Calculated properties

Task: estimate the transition-state theory on r2SCAN+rVV10 result for the reaction Ru(tmm)(CO)3 → Ru(tmm)(CO)2* + CO* (Ru(tmm)(CO)3 = tricarbonyl(trimethylenemethane)ruthenium) at a full inhibitor layer of octylphosphonic acid (bound by OctPO3H2 → PC8H18O3* + ½ H2; 5.0 per nm²), less one molecule per cell, on bare TiN(100) surface (1.78 nm² slab cell, gas phase at 10 Pa) (remark: not checked against measurements; from a constrained structure, not a true saddle; with estimated vibrations).
Answer: log10 of the reaction probability per collision (250 °C) -35.0

Q: What does optB88-vdW//r2SCAN+rVV10 give for the reaction [C6H6N]* + Hf(NO3)4 → NO3* + [C6H6N]Hf(NO3)3 at a full inhibitor layer of aniline (bound by aniline + OH* → C6H6N* + H2O; 4.2 per nm²), less one molecule per cell, on amorphous HfO2 with 6.7 OH per nm² (1.19 nm² cell) (remark: not checked against measurements; in the adsorbed product the ligand only bridges to the surface; one patch of a glass that a learned potential made)?
A: The reaction energy (from the separated reactants to the adsorbed products) is -0.80 eV.